First-principles data

Ru2VGa (P4/mmm) by r2SCAN, from the Fermi surface → average unscreened plasma frequency 1.13 eV
F2 O8 P3 Sc1 (P1) by DFT (r2SCAN) → static k value 5.1